| formula | system | functional | remark | result |
|---|---|---|---|---|
| O interstitial at the (110) twin boundary in MnP-type NiSi | one segregated atom for every 0.68 nm² of boundary | r2SCAN | not checked against measurements; may depend strongly on the coverage; the fracture surfaces are metastable | Rice-Wang embrittlement energy per solute atom, signed negative for embrittlers and positive for cohesion enhancers, solute at its lowest-energy site on either fracture surface -3.35 eV; Δ(2γ_int), solute at its most stable site on either fracture surface -0.79 J m-2; free-surface segregation energy from its most stable form, which pushes one Ni off its site into an interstice, in bulk NiSi (negative if bound) (solute at its most stable site on either fracture surface) -4.11 eV |
| the reaction Cu(cyclo[CCH2CH2CHCHCH2CH2CH])(hfac)* → Cu(hfac)* + cyclo[CCH2CH2CHCHCH2CH2CH]* on Al/Cu-terminated θ-CuAl2(101) | hfac: hexafluoroacetylacetonate | RPBE//rev-vdW-DF2 | this method puts whole depositions too far uphill | reaction energy for separately adsorbed reactants and products -1.01 eV |